Computed values

According to rSCAN, CsCl-type PdIn (P = 2.5 GPa) has a DOS within ~0.2 eV of EF of 0.310 states/eV per atom and a mean Fermi velocity ⟨vF⟩ of 11.61 10⁵ m/s.
At the MACE-MPA-0 (machine-learned potential) level, TiWO5 (Amm2) shows a minimum optical phonon frequency ω_min at the Γ point (imaginary modes negative) of -364.2 cm⁻¹.
According to HSE06@PBE, Br2 Cd1 I2 Zn1 (Pmm2, no. 25) has a calculated energy gap of 2.87 eV.
At the GGA-PBE level, Al2B3N5 (Cm) shows a minimum first-shell distance around N of 1.485 Å and a d_max from N to its first coordination shell of 1.499 Å.